Simulation summary

r2SCAN run on a-(In2O3)0.203(ZnO)0.378(Al2O3)0.149(MgO)0.27 (remark: a learned potential made the glass) finished: static dielectric constant = 12.4
r2SCAN run on amorphous Si14Ge5Se81 (remark: a learned potential made the glass) finished: static dielectric constant = 6.81
r2SCAN run on a-(Ta2O5)0.439(HfO2)0.302(SiO2)0.259 (remark: a learned potential made the glass) finished: static dielectric constant = 14.0
r2SCAN run on a-Al2O3–Lu2O3–ZrO2 (70.4 mol% Al2O3, 14.8 mol% Lu2O3, 14.8 mol% ZrO2) (remark: a learned potential made the glass) finished: static dielectric constant = 10.2
r2SCAN run on a-(SnO2)0.651(Ga2O3)0.11(ZnO)0.186(In2O3)0.052 (remark: a learned potential made the glass) finished: static dielectric constant = 15.1
r2SCAN run on a-(Al2O3)0.234(SiO2)0.377(ZnO)0.325(Li2O)0.065 (remark: a learned potential made the glass) finished: static dielectric constant = 7.47
r2SCAN run on a-(SnO2)0.38(ZnO)0.35(GeO2)0.27 (remark: a learned potential made the glass) finished: static dielectric constant = 12.3
r2SCAN run on a-(ZrO2)0.597(HfO2)0.298(Al2O3)0.105 (remark: a learned potential made the glass) finished: static dielectric constant = 19.5